Computed values

compound & space group & system & method & remark & result \\
\hline
monoclinic HfO₂ & P2₁/c, #14 & substitutional magnesium on the hafnium site neighboring substitutional nitrogen on the oxygen site (Mg(Hf)–N(O)), q = 0, S = 1/2, 3-fold coordinated O site with a mean Hf–O distance of 2.08 Å, approximate C1 symmetry & r2SCAN on HSE06 geometries & - & sum of Hf atomic spin populations 0.00 electrons; sum of Mg atomic spin populations 0.01 electrons; sum of N atomic spin populations 0.70 electrons; sum of O atomic spin populations 0.29 electrons \\
bare Ir(111) following oxygen adsorption, 15.7 × 10¹⁴ cm⁻² O added & - & 0.76 nm² supercell & r2SCAN+rVV10 & a rebuilt layer, which a real surface needn't reach; from a provisional projection & mean Ir–Ir back-bond ICOHP before modification (intact bonds, lifted surface Ir bonded to 5 added O) -1.57 eV; mean ICOHP of unbroken backbonds to Ir after surface modification (lifted surface Ir bound to 5 of the added O atoms) -0.47 eV \\
bare Al(111) & - & I atom (bonded to Si, and to Al of the surface; one of 2 alike) of intact adsorbed SiH2I2, coverage 0.91 per nm² & RPBE ΔSCF on r2SCAN+rVV10 geometries & not checked against measurements & I 3d5/2 BE shift (after adding the work function of the surface without adsorbates, reference: I attached to Si in SiH₂I₂ vapor) -3.14 eV \\
clean Rh(111) & - & surface Rh atom (bonded to 9 Rh, and to W of the adsorbate; 0.2 Å above the adsorbate-free surface's top heavy atom) beside the adsorbed product of the step WF5* → WF4* + F* (earlier: WF6 dissociates at its bond to F), θ = 1.01 nm⁻² & r2SCAN ΔSCF on r2SCAN+rVV10 geometries & its lab check passed, but had no case like this; the product may have lower forms & Rh 3d5/2 BE (vs. EF, one-point calibration to experiment) 307.92 eV; Rh 3d5/2 binding energy shift relative to the substrate peak 0.70 eV; Rh 3d5/2 initial-state shift vs. the substrate line 0.21 eV; screening component of the substrate-referenced rhodium 3d5/2 binding-energy shift 0.49 eV \\